| formula | space group | system | method | magnetic moment of Ag [μB] | relaxation volume [Å³] | shortest Ag-Al distance [Å] | shortest Ag-C distance [Å] | shortest Ag-Ta distance [Å] |
|---|---|---|---|---|---|---|---|---|
| Ta2AlC | P63/mmc | Ag on Ta's site | r2SCAN meta-GGA | 0 | 3.6 | 2.54 | 2.61 | 3.10 |